Crystal; Case; Functional; Remark; Mixing energy relative to isostructural BiSbSe2Te and BiSbS2Te sheets [meV atom⁻¹]
Bi4Sb4Se7STe4; free-standing 2D crystal; SevenNet-l3i5+D3(BJ) (machine-learned potential); doubtful: the cell and its end members may not have kept one structure; 1.116